Within rev-vdW-DF2, H₂ adsorbed on the Ir(111) surface precovered with 5.8 × 10^14 N atoms/cm² (surface cell area 1.03 nm²) (remark: a stray imaginary mode, so a lower structure may lie near) is found to have a H–H bond length in the adsorbate of 0.75 Å.